{"formula": "11 Å tobermorite (Ca5Si6O17·5H2O)", "sg": "Cm", "xc": "r²SCAN+rVV10", "formation energy per atom [eV per atom]": -2.50, "experimental value": "Ca5Si6O17(H2O)5 (phase not stated): formation enthalpy -10392 kJ/mol, or -2.5048 eV/atom (298 K)"}
{"formula": "Sc2Fe3Si3", "sg": "Cmcm", "xc": "r²SCAN", "formation energy per atom [eV per atom]": -0.36}
{"formula": "Ga2 Ge1 Mg1 N4", "sg": "Pc", "xc": "r²SCAN", "formation energy per atom [eV per atom]": -0.69}
{"formula": "Al2 Hf1 Te5", "sg": "C2/m", "xc": "r²SCAN+rVV10", "formation energy per atom [eV per atom]": -0.67}
{"formula": "F13 Ge2 Sc2 Te1", "sg": "P-1", "xc": "r²SCAN+rVV10", "formation energy per atom [eV per atom]": -3.15}
{"formula": "Mn6 Si1 V1 Zr4", "sg": "P-3m1", "xc": "r²SCAN", "formation energy per atom [eV per atom]": -0.28}
{"formula": "CrMn4C3", "sg": "Cmcm", "xc": "PBEsol", "formation energy per atom [eV per atom]": -0.03}
{"formula": "Ca1 Ru2 Se5", "sg": "Pmmn", "xc": "r²SCAN", "formation energy per atom [eV per atom]": -0.66}
{"formula": "Hf2Mn4Zn3C3", "sg": "C2/m", "xc": "r²SCAN", "formation energy per atom [eV per atom]": -0.34}
{"formula": "Cr2 Li2 Se5 Sr1", "sg": "P2_1/m", "xc": "r²SCAN", "formation energy per atom [eV per atom]": -1.31}
{"formula": "Ag1 Ge4 Mn5", "sg": "R-3", "xc": "r²SCAN", "formation energy per atom [eV per atom]": -0.09}
{"formula": "Al2 Bi1 K1", "sg": "Cmcm", "case": "NSP calculation", "xc": "r²SCAN", "formation energy per atom [eV per atom]": -0.11}
{"formula": "Fe1 Pd6 Rh1", "sg": "Fm-3m", "xc": "r²SCAN", "formation energy per atom [eV per atom]": -0.04}
{"formula": "ZrTi2Ni3As", "sg": "Cmmm", "xc": "r²SCAN", "formation energy per atom [eV per atom]": -0.54}
{"formula": "Al1 Cu1", "sg": "C2/m", "xc": "r²SCAN", "formation energy per atom [eV per atom]": -0.12, "experimental value": "Al1 Cu1 (η2, C2/m): formation enthalpy -39.9 kJ/mol"}
{"formula": "Li1 S4 Sc1 Zn2", "sg": "Pmn2_1", "xc": "r²SCAN+rVV10", "formation energy per atom [eV per atom]": -1.37}